Simulation summary

- Zn2SSe in P3m1, +2.25% uniaxial strain along [0001]: AM05 average volume per atom 21.7 Å3/atom